At the HSE06+D3 level, a sheet of GaAlS3 (Cmc21) (2 layers) shows a cleavage energy of 0.25 J/m².
At the r2SCAN level, AuK2Cs3As2(11-20) surface (No. 166) (14.9 Å film) shows an ionization energy of 2.19 eV.
According to r²SCAN+rVV10, an O_i^{×} center in Ta3Mg5N8 (No. 166) (32-atom cell) has a density of states within about 0.4 eV of the Fermi level of 0.148 states/eV per atom.
At the PET-OMat-S (machine-learned potential) level, a V_Pt^{×} center in Ni3PtCo2 (No. 38) (36-atom cell, from the pure elements) shows a formation energy of 1.74 eV.
At the r²SCAN-L level, a Pb_Mg center in SnTi2Mg (No. 123) (25% Pb) shows a density of states within about 0.4 eV of the Fermi level of 0.886 states/eV per atom.
At the PBEsol level, a Kr_i^{×} center in ZnNaP (No. 194) (24-atom cell, from the pure elements) shows a formation energy of 2.69 eV.
According to r2SCAN, a V_S^{×} center (site 2 of 3) in Mo3WS6Se2 (No. 44) (24-atom cell, from the pure elements) (remark: doubtful: it includes the strain energy of another functional's geometry) has a formation energy of 3.08 eV.
At the r2SCAN level, a thin film exposing the (11-20) face of CuKTe (about 11 Å thick (on the ordered crystal's own axes), with Cs for the outermost K) shows an ionization energy of 3.40 eV.